Simulation summary

formula	symmetry	functional	result
LaAgGa	Imm2	r²SCAN	average net Bader charge per La atom 1.44 e; average net Bader charge per Ag atom -0.83 e; average net Bader charge per Ga atom -0.61 e
Y3Mg3Ag2Al	P-62m	r²SCAN	average net Bader charge per Y atom 1.54 e; average net Bader charge per Mg atom 1.26 e; average net Bader charge per Ag atom -2.60 e; average net Bader charge per Al atom -3.21 e
CsBa2I5	Immm	r²SCAN+rVV10	average net Bader charge per Cs atom 0.86 e; average net Bader charge per Ba atom 1.49 e; average net Bader charge per I atom -0.77 e
Mg5Ga4Ge	P4/mmm	r²SCAN	average net Bader charge per Mg atom 1.53 e; average net Bader charge per Ga atom -1.53 e; average net Bader charge per Ge atom -1.56 e
La2Au4Zn5	Fmmm	r²SCAN	average net Bader charge per La atom 1.61 e; average net Bader charge per Au atom -0.99 e; average net Bader charge per Zn atom 0.15 e
Ac(NO3)2Br	C2/c	r²SCAN	average net Bader charge per Ac atom 2.41 e; average net Bader charge per N atom 0.92 e; average net Bader charge per Br atom -0.71 e; average net Bader charge per O atom -0.59 e
RbLiMg(BH4)4	Aea2	r²SCAN	average net Bader charge per Rb atom 0.89 e; average net Bader charge per Li atom 0.91 e; average net Bader charge per Mg atom 1.72 e; average net Bader charge per B atom 1.79 e; average net Bader charge per H atom -0.67 e
Y4ZrAs5	I4/m	r²SCAN	average net Bader charge per Y atom 1.79 e; average net Bader charge per Zr atom 1.81 e; average net Bader charge per As atom -1.79 e
Ba8AgZn2	C2/m	r²SCAN	average net Bader charge per Ba atom 0.70 e; average net Bader charge per Ag atom -1.90 e; average net Bader charge per Zn atom -1.85 e
ordered Cs0.5Na0.5MgSb	P4mm	r²SCAN+rVV10	average net Bader charge per Cs atom 0.70 e; average net Bader charge per Na atom 0.83 e; average net Bader charge per Mg atom 1.54 e; average net Bader charge per Sb atom -2.30 e
CaPt	P63/mmc	r²SCAN	average net Bader charge per Ca atom 1.38 e; average net Bader charge per Pt atom -1.38 e
LaRh2SnP	P4/nmm	r²SCAN	average net Bader charge per La atom 1.59 e; average net Bader charge per Rh atom -0.63 e; average net Bader charge per Sn atom 0.13 e; average net Bader charge per P atom -0.46 e